Calculated properties

Task: estimate the r2SCAN+rVV10 result for an individual Cu ad-atom on Cu(111) whose topmost layer has one in four atoms replaced by Pt (remark: this method missed its lab check on metal adatoms; the added element's arrangement is assumed).
Answer: energy change on adsorbing an isolated atom on the surface (negative if bound) -3.121 eV

Task: estimate the RPBE result for a single Ru adatom on Ru(0001) with Zn in a quarter of its top layer (remark: the same calculation in r2SCAN+rVV10 missed its lab check on metal adatoms; the added element's arrangement is assumed).
Answer: energy change on adsorbing an isolated atom on the surface (negative if bound) -5.051 eV

Q: What does PBEsol give for a single adatom of W on Mo(110) with one quarter of its top-layer sites taken by In (remark: the same calculation in r2SCAN+rVV10 missed its lab check on metal adatoms; the added element's arrangement is assumed)?
A: The energy change on adsorbing an isolated atom on the surface (negative if bound) is -7.045 eV.

Task: estimate the PBEsol result for a single W adatom on one layer of pseudomorphic Ta on W(110) (remark: the same calculation in r2SCAN+rVV10 missed its lab check on metal adatoms; the added element's arrangement is assumed).
Answer: energy change on adsorbing an isolated atom on the surface (negative if bound) -6.634 eV